Computed values

[DFT-r2SCAN] orthorhombic CuSeO3·2H2O (P212121, no. 19): c_v at 298 K = 0.699 J/(g K)
[r²SCAN+U] rhombohedral copper iron fluoride (CuFeF6) (R-3, no. 148): c_v at 298 K = 0.702 J/(g K)
[r²SCAN+rVV10] cubic cesium lead oxide (Cs2Pb2O3) (I213, no. 199): c_v at 298 K = 0.219 J/(g K)
[DFT-r2SCAN] triclinic O5PTeTl (P-1, no. 2): c_v at 298 K = 0.326 J/(g K)
[r²SCAN+U] monoclinic magnesium chromium fluoride (MgCrF4) (C2/c, no. 15): c_v at 298 K = 0.812 J/(g K)
[r²SCAN+rVV10] orthorhombic vanadium(V) fluoride (Pnma, no. 62): c_v at 298 K = 0.794 J/(g K)
[DFT-r2SCAN] Sr2TiO4 (P21/c): c_v at 298 K = 0.489 J/(g K)
[DFT-r2SCAN] orthorhombic B3Ge (Imma, no. 74): c_v at 298 K = 0.530 J/(g K)
[DFT-r2SCAN] monoclinic calcium yttrium sulfide (CaY4S7) (Cm, no. 8): c_v at 298 K = 0.444 J/(g K)
[r²SCAN+rVV10] tetragonal P4SiSr4 (P42/nmc, no. 137): c_v at 298 K = 0.411 J/(g K)
[DFT-r2SCAN] β-beryllium monoxide: c_v at 298 K = 1.02 J/(g K)
[DFT-r2SCAN] Sr3Ga3Ge2NbO14 (P321): c_v at 298 K = 0.466 J/(g K)
[r²SCAN+U] trigonal strontium calcium vanadium fluoride (SrCaVF6) (P-31c, no. 163): c_v at 298 K = 0.671 J/(g K)
[r²SCAN+U] triclinic BaCr2O14P4 (P-1, no. 2): c_v at 298 K = 0.562 J/(g K)
[DFT-r2SCAN] monoclinic Ag2GeIn2O6 (C2/m, no. 12): c_v at 298 K = 0.353 J/(g K)
[DFT-r2SCAN] monoclinic potassium sodium cadmium oxide (KNaCdO2) (C2/c, no. 15): c_v at 298 K = 0.538 J/(g K)
[r²SCAN+rVV10] ZnGa2Te2Se2 (P1): c_v at 298 K = 0.269 J/(g K)
[DFT-r2SCAN] Ag2Zn2TeO6 (C2/m): c_v at 298 K = 0.382 J/(g K)
[r²SCAN+U] triclinic manganese indium chromium oxide (MnInCr2O6) (P1, no. 1): c_v at 298 K = 0.503 J/(g K)
[DFT-r2SCAN] monoclinic barium strontium calcium oxide (Ba3Sr2CaO6) (C2/m, no. 12): c_v at 298 K = 0.379 J/(g K)
[DFT-r2SCAN] defect chalcopyrite manganese gallium sulfide: c_v at 298 K = 0.483 J/(g K)
[r²SCAN+rVV10] orthorhombic cesium erbium silver telluride (CsEr2Ag3Te5) (Cmcm, no. 63): c_v at 298 K = 0.189 J/(g K)
[DFT-r2SCAN] monoclinic barium silver tin fluoride (BaAg2SnF8) (P2/m, no. 10): c_v at 298 K = 0.425 J/(g K)
[r²SCAN+rVV10] rocksalt manganese monotelluride (Fm-3m, no. 225): c_v at 298 K = 0.267 J/(g K)